{"formula": "hexagonal AlB3N4", "sg": "P63mc", "xc": "rev-vdW-DF2", "remark": "doubtful: it includes the strain energy of another functional's geometry", "energy of mixing from AlN and BN in the P63mc structure [meV/atom]": 219.9}